| Formula | Symmetry | Functional | Result |
|---|---|---|---|
| oP10-CrB$_{4}$ | - | DFT (r2SCAN) | formation energy per atom -0.27 eV atom⁻¹ |
| Cu$_{2}$CdSnTe$_{3}$S | Cm, monoclinic | hybrid DFT (HSE06) | calculated minimum direct band gap 0.77 eV; density 5.73 g/cm³; energy relative to competing phases 21 meV per atom |